Calculated properties

3C-SiC (F-43m), interstitial platinum, lowest-energy state along the hop path by DFT-r2SCAN (remark: a rival form or path lies close; not checked against measurements) -> relaxation volume (charge state +2, electron reservoir at the VBM) 24.0 Å^3, relaxation volume for q = +2, EF at the CBM 23.1 Å^3